{"compound": "monoclinic magnesium phosphide Mg3P2", "space_group": "C2/m", "method": "HSE", "minimum first-shell coordination distance d_min of Mg [Å]": 2.455, "longest Mg bond length in the first coordination shell [Å]": 3.061}
{"compound": "monoclinic magnesium tin lead selenide MgSn3PbSe5", "space_group": "Cm", "method": "HSE", "minimum first-shell coordination distance d_min of Mg [Å]": 2.745, "longest Mg bond length in the first coordination shell [Å]": 2.857}
{"compound": "Mg3Al2SiO8", "space_group": "Cm", "method": "r²SCAN", "minimum first-shell coordination distance d_min of Mg [Å]": 1.879, "longest Mg bond length in the first coordination shell [Å]": 2.037}
{"compound": "high-pressure clinoenstatite (MgSiO3)", "method": "r²SCAN", "minimum first-shell coordination distance d_min of Mg [Å]": 1.998, "longest Mg bond length in the first coordination shell [Å]": 2.310}
{"compound": "monoclinic magnesium lead zinc telluride Mg2PbZnTe4", "space_group": "Pm", "method": "r²SCAN", "minimum first-shell coordination distance d_min of Mg [Å]": 2.782, "longest Mg bond length in the first coordination shell [Å]": 2.954}